Simulation summary

When (CH3)3CN* dissociation to CH3C(CH3)N* and CH3* on the silicon-terminated hexagonal MoSi2(10-11) surface is calculated with rev-vdW-DF2 (remark: not checked against measurements), the energy change of the surface reaction, each species adsorbed on its own is -0.22 eV.